First-principles data

We ran PET-OMat-S (machine-learned potential) on a freestanding sheet of Ge<sub>4</sub>Te<sub>3</sub>Se and found that its ΔE<sub>mix</sub> vs. isostructural 2D GeSe and 2D GeTe is 5.885 meV atom⁻¹. When a sheet of Ge4TeSe3 is calculated with LDA, the ΔE<sub>mix</sub> vs. isostructural 2D GeSe and 2D GeTe is 13.41 meV atom⁻¹. When a freestanding sheet of Ge<sub>2</sub>TeSe is calculated with SCAN (remark: doubtful: it includes the strain energy of another functional's geometry), the ΔE<sub>mix</sub> vs. isostructural 2D GeSe and 2D GeTe is 6.644 meV atom⁻¹.